First-principles data

prereaction complex for the addition MoO2F2(g) + H2O(g) → MoO(OH)2F2(g), singlet
functional: ωB97M-V//ωB97X-D3(BJ)
remark: not checked against measurements
enthalpy at 298 K with respect to the infinitely separated reactants: -48.1 kJ/mol

pseudomorphic Al0.25Ga0.75N on GaN(0001), Ga atom (bonded to 4 N at 1.93 to 1.95 Å; 2.4 Å from the defect's centre; 6.1 Å into the GaN from the interface at the Ga face (0001) of GaN) at interstitial H (charge +1; 5.4 Å into the GaN from the interface at the N face (000-1) of GaN) in a stack
functional: HSE06 ΔSCF
remark: atoms' shifts narrowly missed their lab check; one small model of the interface; the alloy is an ordered stand-in
Ga 2p chemical shift relative to the same atom in the absence of the defect: 0.41 eV

amorphous Si3N4 with 4.3 NH2 and 4.3 NH per 100 Å² of surface, reaction C5H9O2* + H2 → tBuCOOH + H* at a full inhibitor layer of pivalic acid (bound by tBuCOOH + NH2* → C5H9O2* + NH3; 3.4 per nm²), 1.16 nm² cell, gas at 10 Pa
functional: transition-state theory on optB88-vdW//r2SCAN+rVV10
remark: r2SCAN+rVV10 missed its lab check on layers' densities and losses; a higher saddle may lie on the way; its edge-sharing tetrahedra may be unusually reactive; one patch of a glass that a learned potential made; the loss may only thin the layer; the slab has a lower form
log10 of net reaction events per site per second at 150 °C, disregarding competing reactions: -20.9
log10 of net reaction events per site per second at 250 °C, disregarding competing reactions: -16.5
log10 of net reaction events per site per second at 350 °C, disregarding competing reactions: -13.6
log10 of net reaction events per site per second at 450 °C, disregarding competing reactions: -11.4

wurtzite aluminum nitride, arsenic substitutional on aluminum, charge +1, spin 1/2, about Cs symmetry, nucleus: Al with 4 N at 1.88 to 1.90 Å, 4.68 Å from the atom with the most spin, mean of 2 alike
functional: PBEsol on HSE06 geometries
remark: this charge is never the stable one; rough, as it's sensitive to the k-mesh; the isotropic part lacks core polarization
a_iso(²⁷Al): 10.0 MHz
axial part b of the aluminum-27 hyperfine interaction (A∥ = A_iso + 2b): 0.33 MHz

CHCHCHCHC(CH)O* → CHCHCHCHC(C)O* + H* on Ir(211)
functional: harmonic transition-state theory on rev-vdW-DF2
remark: this method missed its lab check on barriers
log10 k_fwd (s⁻¹) at 200 °C: 3.8
log10 k_fwd (s⁻¹) at 300 °C: 5.5
log10 k_fwd (s⁻¹) at 400 °C: 6.7
log10 of the reverse rate constant in s⁻¹ at 300 °C, per site at unit coverages: 2.2

low-density amorphous InGaZnO4 (5.53 g/cm³), In atom (bonded to 6 O at 2.05 to 2.42 Å), defect-free, quenched sample 8
functional: r2SCAN with semicore states
remark: such values missed their lab check, which had only other elements; a learned potential made the glass
C_Q (e²qQ/h) of ¹¹⁵In: -218 MHz

otherwise H-terminated Si(110), band of the Si-H stretch of SiH bonded to three Si (one mode per cell) at the reacting site after the step Si2H6(g) → Si2H5* + H* (at two bonded surface atoms (bare Si and bare Si)), 1.3 nm² cell
functional: PBEsol
remark: not checked against measurements; the product may have lower forms
IR intensity per cell with the field normal to the surface: 3.6 km/mol

oxidative addition reaction PtCl2(CO) + N2H4 → Pt(NH2)2Cl2(CO) in the gas phase
functional: transition-state theory with Eckart tunneling on r2SCAN-D4//ωB97X-D3(BJ)
remark: the same calculation in ωB97M-V missed its lab check on rates; spin-contaminated; may be far slower at low pressure; the pair may be trapped as a complex
decadic logarithm of the reaction rate constant in cm³ per molecule per second at 100 °C in the high-pressure limit: -16.9
decadic logarithm of the reaction rate constant in cm³ per molecule per second at 200 °C in the high-pressure limit: -16.4
decadic logarithm of the reaction rate constant in cm³ per molecule per second at 300 °C in the high-pressure limit: -16.0
decadic logarithm of the reaction rate constant in cm³ per molecule per second at 400 °C in the high-pressure limit: -15.7

[1-10] symmetric tilt grain boundary with (338) boundary plane in C11b MoSi2
functional: PBEsol
remark: not checked against measurements
W_sep (work of separation): 3.47 J/m^2

In (I4/mmm)
functional: PBEsol + Boltzmann transport with electron-phonon scattering
ρph along the a axis at 295 K: 7.01 uOhm cm
electron-phonon resistivity at 295 K along [001]: 7.09 uOhm cm
phonon-limited ρ (295 K, from direction-averaged σ): 7.04 uOhm cm
electron mean free path at 295 K, ρλ/ρph: 10.4 nm

substitutional S on the Si site at the Σ3 (112)[1-10] symmetric tilt grain boundary in CoSi2 (fluorite structure), one solute atom per 1.04 nm²
functional: r²SCAN
remark: not checked against measurements
impurity segregation energy at the most favourable site with respect to a substitutional lattice site in bulk CoSi2 (negative = exothermic): -0.22 eV

O vacancy near the interface of La-doped HfO2/SiO2 on Si(001), 0.2 Å into the amorphous HfO2 from interface 2, the first interface of SiO2 with HfO2
functional: HSE06
remark: one site in one model; a metastable level; this method missed its lab check
trap energy ET − EV for the +1/0 transition, referenced to the Si valence band: 0.71 eV

O on N's site beside a vacancy of N in free-standing monolayer h-BN
functional: HSE06
remark: the conduction band edge is a weakly bound state; a charge is only barely stable; such values missed their lab check
Ec − ε(2+/1+): 5.62 eV

MoCo2B4 (Immm), r2SCAN structure, axes a < b < c
functional: HSE06 + Boltzmann transport with a constant mean free path
remark: the same calculation in r2SCAN missed its lab check
effective carrier density derived from the magnitude of the averaged Hall coefficient at 295 K: 4.12 ×10²² cm⁻³
Hall mobility μH at 295 K per nanometer of mean free path: 1.03 cm2/V·s

initially bare α-Al2O3(0001), after adsorbing 7.3 HF per nm², removal of one surface atom as H2O(g), 1.37 nm² cell
functional: HSE06//r2SCAN+rVV10
remark: not checked against measurements; a rebuilt layer, which a real surface needn't reach; an upper bound
ΔE_rem (minimum over sites found, any ligands supplied by the surface): 1.37 eV

bare Mo(110), reaction [C5H7O2]* + MoCp2H2 → H* + [C5H7O2]MoH(C5H5)2* (MoCp2H2 = bis(cyclopentadienyl)dihydridomolybdenum) at a full inhibitor layer of acetylacetone (enol) (bound by Hacac → C5H7O2* + ½ H2; 3.3 per nm²), less one molecule per cell,, 1.54 nm² cell, gas at 10 Pa
functional: transition-state theory on rev-vdW-DF2//r2SCAN+rVV10
remark: not checked against measurements; from a constrained structure, not a true saddle; with estimated vibrations
log10 of the first-order rate constant for reaction of the adsorbed species, in s⁻¹, at 250 °C: -35.2

monocation [Ag(C2H3N3)(H2O)2]⁺ in water solution, distorted T-shaped, singlet, ligand bound by 1 ring N, protonated at ring N; ligand, in any protonation state: 1,2,4-triazole
functional: B3LYP-D4/C-PCM with no outer waters
Ag–N(ring) bond length: 2.142 angstrom
distance from Ag to the nearest coordinated water oxygen: 2.250 angstrom
longest Ag–water bond distance: 2.557 angstrom

gas-phase ion-pair formation e⁻ + AlCl(NEtMe) → Al(NEtMe)⁺ + Cl⁻ + e⁻
functional: CCSD(T)//ωB97X-D3(BJ)
remark: not checked against measurements
reaction threshold energy from thermochemistry at 0 K: 7.59 eV

Ca-doped, O-deficient tetragonal Hf0.5Zr0.5O2 (P42/nmc) with Ca on 3.12% of cation sites and compensating vacancies on 1.56% of O sites, clamped to the polar phase's (111) plane at +1% biaxial strain, in its own lowest orientation, one quasi-random Zr16Hf15CaO63 cell
functional: r2SCAN+rVV10
effective coordination number of calcium: 6.7
mean interatomic distance from Ca to its bonded neighbors: 2.325 angstrom
effective coordination number of hafnium: 6.4
mean interatomic distance from Hf to its bonded neighbors: 2.127 angstrom
effective coordination number of zirconium: 6.6
mean interatomic distance from Zr to its bonded neighbors: 2.150 angstrom

free-standing (011) slab of monoclinic (P21/c) ZrO2 with 8 cation layers, at -1.5% biaxial strain, bare
functional: r2SCAN+rVV10
remark: not checked against measurements
average bond length d_avg in cation layer 1 from the surface (mean of both sides of the slab): 2.075 angstrom
average bond length d_avg in cation layer 2 from the surface (mean of both sides of the slab): 2.120 angstrom
average bond length d_avg in cation layer 3 from the surface (mean of both sides of the slab): 2.140 angstrom
average bond length d_avg in cation layer 4 from the surface (mean of both sides of the slab): 2.137 angstrom

hexagonal ScOsGe (#189), r2SCAN structure
functional: LAK + Boltzmann transport with a constant mean free path
remark: the same calculation in r2SCAN missed its lab check; a component's sign depends on the scattering that is assumed; may not be converged; so anisotropic that a polycrystal's value can lie far from the mean; numerically unsure, as it hardly conducts in one direction
normal Hall coefficient at 295 K (low field along a, negative for n-type conduction): -0.956 ×10⁻¹⁰ m³/C
ordinary Hall coefficient R0 in the low-field limit (T = 295 K, H ∥ c, negative for electrons): 35.9 ×10⁻¹⁰ m³/C
ordinary ⟨RH⟩ (295 K, B → 0, orientation average): 11.3 ×10⁻¹⁰ m³/C

tetragonal CaCu2Ge2 (#139), r2SCAN structure
functional: LAK
average carrier speed at the Fermi level: 9.12 ×10⁵ m/s

amorphous SiO2 with 4.1 × 10¹⁴ F atoms/cm², (dimethylamino)trimethylsilane adsorbed, 1.45 nm² cell
functional: r2SCAN+rVV10
remark: one patch of a glass that a learned potential made; the slab has a lower form
μ_cell(after adsorption) − μ_cell(before adsorption), positive for the positive end outward: 0.12 e Å
zero-point energy correction to the adsorption energy: 0.04 eV
entropy change on adsorption (harmonic approximation, 250 °C, 1 bar): -188 J/(mol K)

2H-MoS2 (P63/mmc), O on S's site next to a vacancy of S, 2H polytype, at the measured lattice, charge 0, atom: S with 3 Mo at 2.40 to 2.43 Å, 3.1 Å from the defect
functional: r2SCAN ΔSCF
remark: such values missed their lab check, which had only other elements
S 2p core-level binding energy shift from the defect-free crystal: 0.01 eV
S 2p BE shift due to initial-state effects, relative to the perfect lattice: 0.06 eV
final-state relaxation contribution to the S 2p BE shift from the perfect-lattice value: -0.05 eV